Calculated properties

Q: What does RPBE//rev-vdW-DF2 give for the reaction Ru(CH3)Cp(CO)2* → Ru(CH3)Cp(CO)* + CO* on Ru(0001) precovered with 7.5 NH per nm² (1.59 nm² cell) (remark: the layer has a lower arrangement that the search missed; the reactant is unbound in this method, so this means little)?
A: The activation energy from the adsorbed reactant is 0.13 eV.

Q: What does r²SCAN+rVV10//rev-vdW-DF2 give for the formation of HCO* and OH* from HCOOH* on rhodium (111) precovered with CH₂CHCH₂ at an areal density of 3.0 × 10¹⁴ cm⁻² (1.01 nm² cell) (remark: the same calculation in rev-vdW-DF2 missed its lab check on clean surfaces' barriers; the slab's lower magnetic state isn't used)?
A: The activation energy from the adsorbed reactant is 0.24 eV.

Task: estimate the optB88-vdW//rev-vdW-DF2 result for scission of surface-bound Ir(CH₂CHCH₂)(CO) into surface-bound Ir(CH₂CHCH₂) and CO on Ir(100) (remark: the same calculation in rev-vdW-DF2 missed its lab check).
Answer: activation energy from the adsorbed reactant 0.22 eV

Q: What does rev-vdW-DF2 give for the surface reaction CH₃CH₂OH* → CH₃CHOH* + H* on the (110) face of molybdenum with 1.1 preadsorbed C6H5CH3 per nm² (1.75 nm² cell) (remark: this method missed its lab check on clean surfaces' barriers)?
A: The activation energy from the adsorbed reactant is 0.68 eV and the E_a of the reverse step, with the products adsorbed apart as the reference is 1.18 eV.